At the DFT-HSE06 level, CuSeCN (R3m) shows a calculated electronic band gap of 3.08 eV.
At the r²SCAN+U level, monoclinic MnF3 (C2/c) shows a rigidity modulus of 23 GPa and an elastic modulus of 54 GPa.